SiO2(101) (α-cristobalite, single SiOH: 4.9 nm⁻²), C atom (in a molecule with no bond to the surface; bonded to 3 H and N; one of 3 alike) of intact adsorbed NMe3, coverage 0.61 per nm² | PBEsol ΔSCF on r2SCAN+rVV10 geometries (remark: not checked against measurements) | core-level C 1s binding-energy shift (relative to C bonded to 3 H and N in gaseous NMe3): 0.27 eV